Computed values

Dissolved Ni in RuAl (Pm-3m) (rich limits set by the pure elements or spontaneous vacancies, ignoring other compounds) was studied in RPBE on r²SCAN geometries (remark: the same calculation in r2SCAN missed its lab check), where its equilibrium activation energy Q for diffusion via Ru vacancies in the Ru-rich limit, measured from its lowest-energy site equals 3.70 eV and its equilibrium Ea for Ru-vacancy-assisted diffusion from the ground-state site, Al-rich equals 2.43 eV.